HISS predicts that a (0 0 1)-oriented surface of orthorhombic Ge₂YZn₂ (Cmcm, no. 63) (7.9 Å thin film) has a calculated band gap of 0.0 eV.
SevenNet-l3i5 (machine-learned potential) gives a (0 0 1)-oriented surface of monoclinic Ba₇OSb₄ (C2/m, no. 12) (9.7 Å thin film) a specific surface energy of 0.2 J/m2.
optB88-vdW gives a two-dimensional crystal of monoclinic ordered W₀.₇₅Mo₀.₂₅STe (Cm, no. 8) (thickness 1 layer) an enthalpy of formation of -0.5 eV atom⁻¹.
HSE06 predicts that a (112̄0)-oriented surface of hexagonal C₂InPTi₄ (P6̄m2, no. 187) (4.7 Å thin film) has an electronic density of states near the Fermi level (within about 0.2 eV) of 0.324 states/eV per atom.
HSEsol predicts that a (112̄0)-oriented surface of rhombohedral Ba₂CuPPd₆ (R3̄m, no. 166) (6.8 Å thin film) has an electronic density of states near the Fermi level (within about 0.2 eV) of 0.314 states/eV per atom.
r2SCAN predicts that a neutral vacancy on the La sublattice (V_{La}) (11-fold site) in monoclinic La₃LiO₁₂Ti₄ (Cm, no. 8) (40 atoms/cell) has an average displacement of first-nearest-neighbor atoms away from the defect site of 0.113 angstrom and a maximum displacement of a host atom from its unrelaxed position of 0.184 angstrom.
HSE06 predicts that a (1 0 0)-oriented surface of tetragonal CoFeRh₂ (I4̄m2, no. 119) (5.5 Å thin film) has a calculated band gap of 0.0 eV.
HSE06 predicts that the neutral O interstitial (Oᵢ) in triclinic N₂Zr₅ (P1̄, no. 2) (N-rich limit, 28-atom supercell) (remark: doubtful: it includes the strain energy of another functional's geometry) has a formation energy of -5.2 eV.
r2SCAN+rVV10 predicts that a (1 0 0)-oriented surface of orthorhombic O₄VW (Pmn2₁, no. 31) (5.6 Å thin film) (remark: doubtful: it includes the strain energy of another functional's geometry) has a specific surface energy of 1.5 J/m2.
r2SCAN gives tetragonal FePd₄Ru₃Sc₈ (I4/mmm, no. 139) an enthalpy of formation of -0.8 eV atom⁻¹.
PBEsol predicts that a (0 1 0)-oriented surface of orthorhombic AuScY₂ (Imm2, no. 44) (12.7 Å thin film) has a specific surface energy of 1.1 J/m2.
r2SCAN predicts that a (110) film of MgScAu2 (about 9 Å thick) has an electronic density of states near the Fermi level (within about 0.2 eV) of 0.549 states/eV per atom.